1. P₂SiZn in P4̄m2: r²SCAN volume 19 Å³ per atom
2. AuIn₅S₄Se₄ in P4̄2m: PBEsol volume 26 Å³ per atom
3. Ag₂BeGeSe₄ in I4̄2m: HSE06 enthalpy of formation -0.4 eV/atom
4. ordered InP₀.₂₅As₀.₂₅Sb₀.₅ in R3m: PBEsol (remark: doubtful; metallic, and in good metals electrons carry most of the heat; the lattice part leaves out scattering by electrons, so may be too high) c-axis lattice thermal conductivity at room temperature 5.433 W/(m K)